{"compound": "ScNi4In", "space_group": "F-43m", "method": "r²SCAN", "net magnetic moment [μB per atom]": 0.00}